Simulation summary

compound, case, functional, remark, interatomic potential energy U(r) at r = 0.25 Å [eV], interatomic potential energy U(r) at r = 0.3 Å [eV], interatomic potential energy U(r) at r = 0.35 Å [eV], interatomic potential energy U(r) at r = 0.4 Å [eV], interatomic potential energy U(r) at r = 0.45 Å [eV], interatomic potential energy U(r) at r = 0.5 Å [eV]
an isolated pair of neutral He and Na atoms, "lowest electronic state found, relative to the separate atoms", scalar-relativistic LDA, not checked against measurements, 359.4, 242.5, 172.5, 128.8, 100.3, 80.72